DFT results

1. NbFeAs (P-62m): MS1 (remark: not the ground state; doubtful: it relaxed to a cell whose proportions differ from the given one's by over 8%) volume 14 Å³/atom
2. delafossite AgGaO2 (R-3m, #166): SevenNet-0 (machine-learned potential) formation energy -1.3 eV/atom